Formula; Symmetry; Functional; Result
Mn2HfF8; C2/m; r2SCAN+U; "C44 21.6 GPa; C55 15.5 GPa; C66 13.8 GPa; C15 -34.4 GPa; C25 -15.0 GPa; C35 -18.4 GPa"
Co2RhGa3; P4/mmm; DFT-r2SCAN; "reflectivity (450 nm) 41 %; reflectivity (550 nm) 49 %; reflectivity (633 nm) 51 %; reflectivity (650 nm) 51 %"